Computed values

formula & system & method & remark & lowest principal value of the migration dipole tensor, P$_{saddle}$ − ⟨P$_{ground}$⟩ with the ground state averaged over its orientations (positive when it dilates the lattice) [eV] & intermediate principal value of the saddle-point elastic dipole tensor relative to the orientation-averaged ground state (positive = expansive) [eV] & highest principal value of the activation elastic dipole tensor (saddle point minus orientation-averaged ground state, positive for expansion) [eV] \\
\hline
hexagonal GeO$_2$ & Pd$_{\mathrm{i}}$ migration, path: the lowest for long-range travel along one line, charge +2 & r2SCAN & a rival form or path lies close; not checked against measurements & 0.6 & 1.2 & 6.0 \\